First-principles data

aqueous species Au(C3H4N2)2(H2O)2³⁺, square planar, singlet, ligand bound by 2 ring N, protonated at ring N ×2; ligand, in any protonation state: pyrazole
functional: B3LYP-D4/C-PCM with 12 explicit outer waters
avg. d(Au–N_ring): 1.999 Å
⟨r(Au–OH2)⟩: 2.007 Å
no. of H-bonds donated to outer H₂O: 6
H-bond count with outer waters (solute as acceptor): 0.00